scheelite-type PbWO4 (I41/a) by DFT-r2SCAN -> shear modulus of elasticity 26 GPa, Young's modulus of elasticity 71 GPa
CsBaSrLaMg4Be4Al8N16 (I-4), (210) surface by DFT-r2SCAN -> valence band maximum below the vacuum level 3.38 eV